With PET-OMat-S (machine-learned potential), we obtain for Ga6AsP3N2 (space group P1) an energy of mixing from Ga3P2N and Ga3As2N in the Cmc21 structure of 3.133 meV/atom.

Calculations on a (11$\bar{2}$0)-oriented AlB2-type hafnium diboride surface (6.3 Å thick film) with DFT (r2SCAN) yield a surface energy of 3.71 J/m².